{"compound": "Ba3Al5", "space_group": "P63/mmc", "system": "no spin", "method": "DFT (r2SCAN)", "ΔEf [eV atom⁻¹]": -0.29}
{"compound": "Ga₁₆Mg₈Si₇CAs₃₂", "space_group": "I4̄2m", "system": "(110) surface", "method": "DFT (r2SCAN)", "surface energy [J m⁻²]": 0.72}
{"compound": "Cd₃₂Te₃₂Cl", "space_group": "P4̄3m", "system": "spin polarization neglected", "method": "r2SCAN+rVV10", "V/N [Å^3/atom]": 34.4}
{"compound": "V₂MnO₅", "space_group": "Cmcm", "method": "r2SCAN+U+rVV10", "compression modulus [GPa]": 171}
{"compound": "DyPd7Au4", "space_group": "P-1", "method": "DFT (r2SCAN)", "density ρ [g/cc]": 14.25, "energy above the convex hull of competing phases [meV per atom]": 11, "electronic DOS g(EF) [per eV per atom]": 0.30}
{"compound": "BeHg₃Se₄", "space_group": "I4̄2m", "system": "Znᵢ center", "method": "r2SCAN+rVV10", "remark": "with one Hg atom pushed out of its site", "relaxation volume of one Zn interstitial [Å³]": 13.7}
{"compound": "Lu₃SbO₇", "space_group": "Cmcm", "method": "r2SCAN, harmonic", "lowest Γ-point optical phonon frequency (r2SCAN, negative if imaginary) [1/cm]": 17, "highest zone-centre mode frequency from r²SCAN, neglecting LO–TO splitting [1/cm]": 820, "ω_min at cell-doubling q-points (r2SCAN, negative if imaginary) [1/cm]": -11, "softest unstable phonon frequency calculated with the r2SCAN functional (negative, or 0 if there is none) [1/cm]": -11, "maximum phonon frequency (r2SCAN) [1/cm]": 820}
{"compound": "IrV₄C₂", "space_group": "Cmcm", "method": "DFT (r2SCAN)", "compression modulus [GPa]": 271}